First-principles data

r2SCAN gives Rb2K2ZrPo4 in P23 a magnetization M of 0.0 μ_B/atom.
r2SCAN predicts that LaFeGa4Ge2 in P4/mmm has a formation enthalpy of -0.3 eV/atom.
r2SCAN gives SrZr2O5 in Pna21 a formation enthalpy of -3.4 eV/atom.
r2SCAN gives Ta21Os8C18 in P-3 a formation enthalpy of -0.5 eV/atom.
r2SCAN+rVV10 predicts that ZnRh2SiS6 in P42/nmc has a cell volume per atom of 18 A^3/atom.
r2SCAN gives La7Be3B39 in R3 a density of 4.56 g/cm³, a signed distance to the hull of all other phases (positive above) of 41 meV atom⁻¹, a cohesive energy of 6.28 eV/atom and a density of states at the Fermi energy of 0.09 per eV per atom.
derived from diffusion Monte Carlo on cohesion (with LDA's fixed nodes) and from the RPA on formation and cohesion (on r2SCAN's orbitals) predicts that AlP3O6N2 in C2 has a cohesive energy missed by the RPA of 0.32 eV/atom.
r2SCAN predicts that Fe9Si (001) in P4/mmm has a surface energy γ of 2.2 J/m².
r2SCAN predicts that SrAuGaSe3 in C2/m has a computed Eg (direct) of 1.92 eV.
r2SCAN+U+rVV10 gives Nb2VO7 in P1 a density of 4.40 g/cm³ and a signed distance to the hull of all other phases (positive above) of 27 meV atom⁻¹.
TASK predicts that Cs2AuBi in Cmcm has a computed energy difference ΔEg between the smallest direct and fundamental band gaps in TASK of 0.09 eV.
r2SCAN+DMFT at 600 K with a fixed double counting, paramagnetic predicts that ordered MnHg0.5Cd0.5 in P4/mmm (double counting: fixed, bands: r2scan, kelvin: 600) has a gap in the paramagnetic DMFT spectral function of 0.0 eV, a maximum single-axis long-lived local moment of the paramagnetic phase from DMFT of 3.54 μ_B and a maximum root-mean-square z component of the instantaneous local moment in DMFT of 3.66 μ_B.
HSE06 gives V3O4 in I4_1/amd an average altermagnetic spin splitting (HSE06) of 0.048 eV.
r2SCAN+rVV10 predicts that Cu5Se3 in Pmmn has a magnetization M of 0.0 μ_B/atom.
r2SCAN predicts that TiGa2Sn2 in Immm has a density of 6.64 g/cm³, a signed distance to the hull of all other phases (positive above) of 83 meV atom⁻¹, a cohesive energy of 3.58 eV/atom and a density of states at the Fermi energy of 0.37 per eV per atom.
r2SCAN predicts that Sr2Y2CP2 in P4/nmm has a computed bandgap energy of 0.0 eV.